Simulation summary

Task: estimate the PBE0-D3(BJ)//ωB97X-D3(BJ) result for the gas-phase ion-pair formation e⁻ + WH2F → WHF⁺ + H⁻ + e⁻ (remark: not checked against measurements).
Answer: thermodynamic threshold (T = 0 K) 10.71 eV

Task: estimate the r2SCAN-D4//ωB97X-D3(BJ) result for the gas-phase dissociative electron attachment e⁻ + (SiMe2OMe)2O → CH3Si(O)(CH3)OCH3⁻ + SiMe2(OMe) (parent molecule: 1,3-dimethoxytetramethyldisiloxane) (remark: not checked against measurements).
Answer: thermodynamic threshold (T = 0 K) 2.76 eV

Q: What does ωB97M-V//ωB97X-D3(BJ) give for the gas-phase dissociative electron attachment e⁻ + BCl2(OEt) → BCl2⁻ + OEt (remark: not checked against measurements; a structure keeps a stray imaginary mode)?
A: The thermodynamic threshold (T = 0 K) is 4.42 eV.

Task: estimate the CCSD(T)//ωB97X-D3(BJ) result for F⁺ fragment ion production via e⁻ + HfF3Cl → HfF2Cl + F⁺ + 2e⁻ in the gas phase (remark: not checked against measurements).
Answer: thermodynamic threshold (T = 0 K) 24.25 eV

Q: What does PBE0-D3(BJ)//ωB97X-D3(BJ) give for the gas-phase dissociative ionization e⁻ + WH2Cl4 → WH2Cl3 + Cl⁺ + 2 e⁻ (remark: not checked against measurements; a structure keeps a stray imaginary mode)?
A: The thermodynamic threshold (T = 0 K) is 15.70 eV.

Q: What does ωB97M-V//ωB97X-D3(BJ) give for the gas-phase dissociative ionization e⁻ + BCl2(NMe3) → BCl(NMe3)⁺ + Cl + 2 e⁻ (remark: not checked against measurements)?
A: The thermodynamic threshold (T = 0 K) is 10.36 eV.

Q: What does CCSD(T)//ωB97X-D3(BJ) give for the gas-phase dissociative electron attachment e⁻ + Zr(OEt) → Zr + OEt⁻ (remark: not checked against measurements; an atom's spin-orbit lowering may be too small)?
A: The thermodynamic threshold (T = 0 K) is 3.30 eV.

Task: estimate the r2SCAN-D4//ωB97X-D3(BJ) result for H-atom loss on electron ionization of gaseous PtH2 (products: PtH⁺ + H + 2 e⁻) (remark: not checked against measurements).
Answer: thermodynamic threshold (T = 0 K) 12.66 eV